r2SCAN+SOC run on TaNb2AlB8 [P6/mmm, no. 191], S_B defect (site 2 of 2), 1 of 32 replaced finished: average DOS within approximately ±0.4 eV of the Fermi level = 0.278 states/eV per atom
HSE06 hybrid DFT run on HfTa2MoC4 [I-4m2, no. 119], Sn_Ta defect (site 1 of 2), 25% Sn-doped finished: average DOS within approximately ±0.4 eV of the Fermi level = 0.246 states/eV per atom
DFT-LDA run on Ru2CoAl3 [P4/mmm], neutral Al vacancy (8-fold site), 24-atom cell finished: average DOS within approximately ±0.4 eV of the Fermi level = 0.836 states/eV per atom
DFT (PBEsol) run on Cr3N2 [C2/m, no. 12], O_N defect (site 2 of 3), 1 of 18 replaced finished: average DOS within approximately ±0.4 eV of the Fermi level = 0.836 states/eV per atom
r2SCAN meta-GGA run on NiAuIn4 [P4/mmm], neutral Ni vacancy, 24-atom cell finished: average DOS within approximately ±0.4 eV of the Fermi level = 0.395 states/eV per atom
r2SCAN meta-GGA run on L12 CrPt3 [Pm-3m], Ge substituting for Pt, 16.7% Ge finished: average DOS within approximately ±0.4 eV of the Fermi level = 0.720 states/eV per atom, spin polarization near the Fermi level = 47.31 %, total spin magnetic moment of the cell = 7.278 μB, max. atomic spin moment m_s = 3.422 μB
DFT (PBEsol) run on CrRu5 [Cm], neutral Cr-on-Ru antisite (site 1 of 5), 36-atom cell finished: average DOS within approximately ±0.4 eV of the Fermi level = 0.926 states/eV per atom
HISS run on ZrNi2Si2 [I4/mmm, no. 139] finished: average DOS within approximately ±0.4 eV of the Fermi level = 0.346 states/eV per atom